DFT results

- InAl2B2N5 [No. 44], +3% uniaxial strain along [001], other dimensions held: MACE-MPA-0+D3(BJ) (machine-learned potential) energy relative to the unstrained cell 10.32 meV/atom, uniaxial stress, positive in tension 11.97 GPa
- LuCuO2 [No. 194], -1.5% biaxial strain in the (10-10) plane, other dimensions held: DFT-PBEsol energy relative to the unstrained cell 7.532 meV/atom, mean in-plane stress, positive in tension -5.819 GPa
- SnGe [P3m1], +1.5% biaxial strain in the (11-20) plane, other dimensions held: DFT-PBEsol energy relative to the unstrained cell 4.974 meV/atom, mean in-plane stress, positive in tension 1.817 GPa
- OsRuFe2P8 [C2/m], +1% uniaxial strain along [001]: DFT-PBEsol energy relative to the unstrained cell 1.929 meV/atom, uniaxial stress, positive in tension 4.586 GPa
- Ba3Hf2O7 [No. 139], -0.75% biaxial strain in the (100) plane: DFT-PBEsol energy relative to the unstrained cell 1.661 meV/atom, mean in-plane stress, positive in tension -2.320 GPa
- MgGeN2 [No. 160], +3% biaxial strain in the (10-10) plane: DFT-r2SCAN energy relative to the unstrained cell 18.19 meV/atom, mean in-plane stress, positive in tension 7.975 GPa
- TaTi2SiC4 [P3m1], -2.4% uniaxial strain along [0001]: MACE-MPA-0 (machine-learned potential) energy relative to the unstrained cell 4.204 meV/atom, uniaxial stress, positive in tension -4.123 GPa
- HP3-SiS2, +0.5% uniaxial strain along [100]: DFT-r2SCAN energy relative to the unstrained cell 0.036 meV/atom, uniaxial stress, positive in tension 0.185 GPa
- ordered In0.5Al0.5Sb [No. 160], +1.6% uniaxial strain along [11-20], other dimensions held: DFT-PBEsol energy relative to the unstrained cell 2.097 meV/atom, uniaxial stress, positive in tension 1.302 GPa
- Ca2Sn3O8 [No. 12], +1% uniaxial strain along [010]: PET-OMAD-S (machine-learned potential) energy relative to the unstrained cell 0.705 meV/atom, uniaxial stress, positive in tension 1.615 GPa
- B2NP [No. 156], +2% biaxial strain in the (10-10) plane: DFT-r2SCAN energy relative to the unstrained cell 12.18 meV/atom, mean in-plane stress, positive in tension 11.01 GPa
- MgAg2Al2 [No. 12], +1.2% biaxial strain in the (001) plane: EAM (force field) (remark: doubtful: it relaxed to a cell whose proportions differ from the given one's by over 8%) energy relative to the unstrained cell 1.822 meV/atom, mean in-plane stress, positive in tension 1.324 GPa
- Rb3K3TeS2Se3 [No. 146], +0.75% uniaxial strain along [1-100]: DFT-PBEsol energy relative to the unstrained cell 0.134 meV/atom, uniaxial stress, positive in tension 0.162 GPa
- ZrSe2Br2 [No. 12], -3.6% biaxial strain in the (001) plane, other dimensions held: rVV10 energy relative to the unstrained cell 23.00 meV/atom, mean in-plane stress, positive in tension -3.987 GPa
- GaS [No. 160], +1.5% biaxial strain in the (0001) plane: PET-OMat-S+D3(BJ) (machine-learned potential) energy relative to the unstrained cell 4.019 meV/atom, mean in-plane stress, positive in tension 1.991 GPa
- FrNa2AsS4 [No. 121], +2.25% biaxial strain in the (100) plane, other dimensions held: SCAN energy relative to the unstrained cell 4.229 meV/atom, mean in-plane stress, positive in tension 1.016 GPa
- SrAsH [No. 11], +1.6% biaxial strain in the (010) plane, other dimensions held: PET-OMAD-S (machine-learned potential) energy relative to the unstrained cell 2.687 meV/atom, mean in-plane stress, positive in tension 1.198 GPa
- beta-Sn [I41/amd], +3% uniaxial strain along [110], other dimensions held: PET-OMat-S (machine-learned potential) energy relative to the unstrained cell 5.805 meV/atom, uniaxial stress, positive in tension 2.090 GPa
- WMoO6 [R3m], +1% uniaxial strain along [0001]: AM05 energy relative to the unstrained cell 0.507 meV/atom, uniaxial stress, positive in tension 1.441 GPa
- HfZrTi2S8 [No. 156], -1% uniaxial strain along [11-20]: rVV10 energy relative to the unstrained cell 0.862 meV/atom, uniaxial stress, positive in tension -1.310 GPa
- WN2 [No. 227], +3.6% biaxial strain in the (001) plane, other dimensions held: DFT-PBEsol energy relative to the unstrained cell 51.40 meV/atom, mean in-plane stress, positive in tension 8.413 GPa
- Ca3S2Te [No. 164], -1.5% biaxial strain in the (0001) plane: r²SCAN+D4 energy relative to the unstrained cell 3.965 meV/atom, mean in-plane stress, positive in tension -1.607 GPa
- ordered AlP0.5As0.5 [No. 115], +2.4% uniaxial strain along [001], other dimensions held: optPBE-vdW energy relative to the unstrained cell 4.408 meV/atom, uniaxial stress, positive in tension 2.675 GPa
- Zr5Co [No. 123], +4.5% shear strain between [100] and [001]: EAM (force field) energy relative to the unstrained cell 7.531 meV/atom, shear stress 2.601 GPa